Computed values

formula  space group  method  remark  energy relative to the composition-weighted average of Mg6SSe5 and Mg6STe5 in their C2/m forms [meV per atom]
Mg6STe4Se  C2  DFT (r2SCAN)  doubtful: the cell and its end members may not have kept one structure  12.95